DFT results

Calculations on GaHSe (P4_2/mmc) with r2SCAN yield a magnetization M of 0.00 Bohr magnetons per atom.

With r2SCAN, we obtain for PmMgIr (P2_1/m) a formation energy of -0.67 eV atom⁻¹.

Calculations on CdBi4 (R-3m) with r2SCAN+rVV10 yield a ρ_0λ of 16.4 10⁻¹⁶ Ω m², a ρλ along the best axis of 14.1 10⁻¹⁶ Ω m², a ρ_0λ along the worst transport axis of 17.9 10⁻¹⁶ Ω m² and a current spin polarization P (majority minus minority) of 0.00 %.

With HSE06, we obtain for InGa6N7 (I-4m2) a cell volume per atom of 11.9 Å³ per atom.